DFT results

Formula	Symmetry	Theory	Density of states within about 0.2 eV of the Fermi level [states/eV per atom]	Mean Fermi velocity [10⁵ m/s]
tetragonal VCr2	No. 139	DFT-PBEsol	0.491	5.505